Calculated properties

At the r2SCAN+rVV10 level, rhombohedral RaSrBr₄ (R3̄m) ((0001) biaxial strain, ε∥ = +3%, ε⊥ = 0) shows a theoretical band gap of 4.43 eV.